First-principles data

## La-Y-Ag compound LaYAg2 (Fm-3m)
DFT-r2SCAN results
DOS near EF (about ±0.2 eV): 0.691 states/eV per atom
⟨vF⟩: 4.043 10⁵ m/s

## ZrTiPt2Si2 (zirconium titanium platinum silicide) (Pmc21), Ni substituting for Pt (NiPt) (next to 2 Pt, 4 Si, 4 Ti and 2 Zr), 1 out of 8
HISS results
remark: doubtful: the average over energy may be far from the value at the Fermi level itself, and can even change the other way
DOS near EF (about ±0.4 eV): 0.158 states/eV per atom

## ordered Sc0.4In0.6N (R3m)
DFT-PBEsol results
V/N: 14.9 Å³/atom

## ordered Co2Si0.75Ge0.25 (Pm)
DFT-r2SCAN results
remark: doubtful
formation energy: -0.25 eV atom⁻¹